the dissociation of adsorbed Nb(CH3O)5 into adsorbed Nb(CH3O)4 and CH3O on the Si-terminated NbSi2(10-12) surface was studied in harmonic transition-state theory on RPBE//rev-vdW-DF2 (remark: the saddle has no imaginary mode on a rigid slab), where its log10 of the forward rate constant in s⁻¹ (200 °C) equals 13.0, its log10 of the forward rate constant in s⁻¹ (300 °C) equals 13.1, its log10 of the forward rate constant in s⁻¹ (400 °C) equals 13.1, its log10 of the backward rate constant in s⁻¹ (300 °C, per site at unit coverages) equals 5.8 and its log10 of the reaction probability per collision from the gas (300 °C) equals -9.6. An O atom (bonded to 2 Ga and 2 Zn; 2.78 Å from the defect) at interstitial H (charge -1; as a hydroxyl; nearest metals Zn at 2.5 Å, Zn at 2.6 Å, Zn at 2.7 Å, Ga at 2.8 Å and Ga at 2.8 Å) in amorphous mixed oxide of indium, gallium and zinc in the atomic proportions 1:3:6 was studied in HSE06 on r²SCAN geometries (remark: such values missed their lab check; a learned potential made the glass; metals trap two of the electrons, and in HSE06 such forms are almost never as stable as charge +1), where its quadrupole coupling C_Q of ¹⁷O equals -3.13 MHz. The reaction BuPO3H2 → O2P(OH)Bu* + H* (by O-H scission; BuPO3H2 = butylphosphonic acid) on amorphous WO3 with 4.1 × 10¹⁴ OH/cm² (model of W native oxide) (1.46 nm² periodic slab model) was studied in rev-vdW-DF2//r²SCAN+rVV10 (remark: r2SCAN+rVV10 missed its lab check on barriers; a lower path may exist; one patch of a glass that a learned potential made), where its activation barrier (from the adsorbed state) equals 0.50 eV and its transition-state energy (relative to the separated reactants) equals -1.07 eV. Within rev-vdW-DF2, CH3OH(a) → CH2OH(a) + H(a) on the Ru(10-15) facet (remark: not checked against measurements) is found to have a reaction energy (each species adsorbed separately) of -0.44 eV. Within r²SCAN ΔSCF on r²SCAN+rVV10 geometries, a Si atom (in C3H9Si; bonded to 3 C, and to N of the surface) of reacted SiHMe3 (split into C3H9Si (on N) and H (on Ta)) on bare, distorted (100) surface of cubic TaN (at a coverage of 0.65/nm²) (remark: its lab check passed, but had no case like this; the thin slab distorts; the surface is metastable, as it has a lower form; the slab is probably too thin, so it may be 0.4 eV off; other products may be lower) is found to have a core-level Si 2p3/2 binding energy (from the Fermi level, calibrated to one measured line) of 101.38 eV. polar Pca2₁ HfO2 containing Ba on 3.12% of cation sites together with compensating O-site vacancies on 1.56% of O sites ((111) film, ε_xx = ε_yy = 0%, single SQS cell (Hf31BaO63)) was studied in DFT (LDA) (remark: not checked against measurements), where its mean static permittivity (at fixed strain) equals 21.4, its static permittivity normal to the film (at fixed strain) equals 21.5, its mean optical permittivity equals 5.14, its static permittivity along the long axis a (at fixed strain) equals 19.4, its static permittivity along b (at fixed strain) equals 22.8 and its static permittivity along the polar axis c (at fixed strain) equals 21.8. the gas-phase reaction Al(CH2CHCH2)Cl2 → AlHCl2 + CH2CCH2 was studied in ωB97M(2)//PBE0-D3(BJ) (remark: the same calculation in ωB97M-V missed its lab check on main-group barriers; a bond opens before this saddle, over an unknown barrier), where its activation enthalpy at 298 K (one step) equals 195.1 kJ/mol. Within DFT-r2SCAN, Cl at the Σ11 (332)[1-10] symmetric tilt grain boundary in fcc Cu (most stable site, one solute atom per 1.20 nm²) is found to have a shortest Cl-Cu distance from the solute of 2.49 Å, a Bader charge of the Cl solute of -0.60 e and a Voronoi volume of the Cl solute of 14.6 Å³. Within PBE0-D4//rev-vdW-DF2, gaseous Sb2Cl10 in the saturated vapor over solid Sb2Cl10 (SMILES [Cl][Sb-]1([Cl])([Cl])([Cl])[Cl+][Sb-]([Cl])([Cl])([Cl])([Cl])[Cl+]1) (crystal of discrete molecules packed in P21/c, 4 f.u. in the primitive cell) (remark: the same calculation in rev-vdW-DF2 missed its lab check on differences between like compounds; melting and decomposition are ignored) is found to have a mole fraction (at the temperature where the vapor pressure is 1 Torr) of 3.6e-08. SiFCH3(a) → SiCH3(a) + F(a) on the Ir(111) facet was studied in r²SCAN+rVV10//rev-vdW-DF2 (remark: not checked against measurements), where its reaction energy (each species adsorbed separately) equals 1.02 eV. Si–Si bond breaking by HF attack on SiH2F-SiH3 in water (cluster model for Si) (with 3 extra explicit water molecules and 1 M etchant, via an associative route) was studied in B3LYP-D4/C-PCM (remark: this method missed its lab check), where its Gibbs energy rise at 25 °C (between the two points that set ωB97M-V's barrier) equals 105.2 kJ/mol. Within DFT (LDA), TiO2 (anatase, 8 f.u. cell, 1 Si in place of Ti) (space group P-42m, zero stress, ideal anatase axes with a ≤ b) (remark: the same calculation in PBEsol on the r2SCAN+rVV10 structure missed its lab check) is found to have an optical permittivity along a of 6.42, an optical permittivity along b of 6.42 and an optical permittivity along c of 6.03.